crystal	space group	functional	result
ThRu2P2	I4/mmm	DFT-PBEsol	crystal density 10.31 g/cc; density of states at the Fermi level 0.42 per eV per atom
PdPo	#194	DFT (r2SCAN)	volume 23.5 Å3/atom